DFT results

LAK on r²SCAN geometries run on InGaZnO₄ in a low-density amorphous state at 4.75 g/cm³, O atom (bonded to 2 In and 2 Zn; 3.58 Å from the defect) at interstitial H (charge -1; as a hydroxyl; nearest metals Ga at 2.5 Å, Zn at 2.7 Å, In at 2.8 Å, In at 3.1 Å and In at 3.1 Å) (remark: such values missed their lab check; a learned potential made the glass; metals trap two of the electrons, and in HSE06 such forms are almost never as stable as charge +1; includes a lasting rearrangement of the glass; the sign means little, as η is near 1) finished: quadrupole coupling C_Q of ¹⁷O = -1.84 MHz